Calculated properties

[r²SCAN] rhombohedral MgSn₃S₄ (space group R3̄m), using the MgPb₃S₄ cell parameters (remark: doubtful: the gap is so narrow that the bands may be crossed or inverted): calculated Eg = 0.04 eV
[GGA-PBEsol] rhombohedral HfSeI₂ (space group R3m) (remark: doubtful: it relaxed to a cell whose proportions differ from the given one's by over 8%): calculated direct band gap = 1.453 eV